Computed values

Task: estimate the TASK result for a Sb-for-Pb substitution (SbPb) (site 1 of 2) in KTlPb2Br6 (space group R3, #146) (1 out of 6).
Answer: net magnetic moment of the simulation cell (spin only) 1 μB and largest local spin magnetic moment μ_spin 0.382 μB

Q: What does HSE06 give for Rb4Sn2Te9I (space group Cm) (close pair) (remark: doubtful: it includes the strain energy of another functional's geometry)?
A: The pairwise interaction energy ΔE_int (positive = repulsive) is -0.631 eV.

Task: estimate the HSE06 result for Ti2CrN3 (space group C2/m, #12) (remark: doubtful).
Answer: largest local spin magnetic moment μ_spin 2.589 μB

Task: estimate the r2SCAN result for the (110) NaAg2Cl3 surface (space group I4/mmm, #139) (11.0 Å slab).
Answer: E_vac − E_VBM 5.71 eV

Task: estimate the PBEsol result for an Ag-for-vanadium substitution (Ag_{V}) in ScVO4 (space group C2/c, #15) (1 out of 4) (remark: doubtful: two programs disagree under PBEsol).
Answer: energy of substitution 11.03 eV

Q: What does SCAN+rVV10 give for a neutral Si monovacancy (VSi) in YRuSi (space group P4/nmm, #129) (calculated in a cell of 24 atoms)?
A: The D(E) averaged from about 0.4 eV below to about 0.4 eV above E_F is 0.690 states/eV per atom.

Q: What does r2SCAN0 give for InAl2BP4 (space group Amm2, #38)?
A: The calculated band gap E_g is 2.10 eV.

Q: What does PBEsol give for the (10-10) SrPd2In surface (space group P63/mmc, #194) (7.9 Å slab) (remark: doubtful)?
A: The D(E) averaged from about 0.2 eV below to about 0.2 eV above E_F is 0.525 states/eV per atom.

Q: What does r2SCAN give for Ca2Zn2SiGe (space group P-6m2)?
A: The volume per atom is 21.3 Å3/atom.

Task: estimate the MACE-MPA-0 (machine-learned potential) result for ordered PbHf0.5Zr0.5O3 (space group R-3, #148).
Answer: volume per atom 14.4 Å3/atom

Q: What does r2SCAN give for the (11-20) surface of RbIrPoO6 (space group P312) (5.5 Å film)?
A: The electron affinity (EA) is 5.64 eV.

Task: estimate the r2SCAN result for a neutral In vacancy in ZrIn2Ga (space group P4/mmm) (32-atom cell).
Answer: D(E) averaged from about 0.4 eV below to about 0.4 eV above E_F 0.447 states/eV per atom

Task: estimate the rev-vdW-DF2 result for SbH4I (space group P4/nmm, #129).
Answer: volume per atom 17.2 Å3/atom

Task: estimate the vdW-DF3-opt2 result for a neutral Al-on-Mo antisite defect (AlMo) (next to 12 Al) in ordered W0.5Mo1.5CuAl5 (space group Cmmm, #65) (calculated in a cell of 32 atoms).
Answer: D(E) averaged from about 0.4 eV below to about 0.4 eV above E_F 0.288 states/eV per atom

Task: estimate the PBEsol result for a nanosheet of WSSe (space group Pmma, #51) (2L).
Answer: electron affinity (EA) 3.88 eV

Q: What does HSE03 give for CoAl (space group P3m1)?
A: The D(E) averaged from about 0.2 eV below to about 0.2 eV above E_F is 0.280 states/eV per atom, the spin polarization near the Fermi level is 7.33 % and the largest local spin magnetic moment μ_spin is 1.920 μB.